DFT results

R-3m KNdS2(10-14) on Pca21 PtGeSe(010); r2SCAN+rVV10; work of separation: 0.60 J/m²; shortest distance across: 2.72 Å; interface dipole: -1.36 eV
B in place of Si at the interface of Ag(111) on Si(111), 1.95×10¹⁴ per cm²; DFT-r2SCAN (remark: a nearly equal site gives another shift; an idealized interface; this method failed its lab check); segregation energy (from the interior of Si): -0.25 eV; shift of the electron barrier (doped less clean): -0.08 eV
Pa3̄ CoS₂(100) grown on P2₁3 ZrOS(100); r2SCAN+rVV10 (remark: this method failed a lab check: work of separation); work of separation: 1.54 J/m²
Lu₃Si₅ in contact with AlP(110); DFT-r2SCAN; interface energy: 0.40 J/m²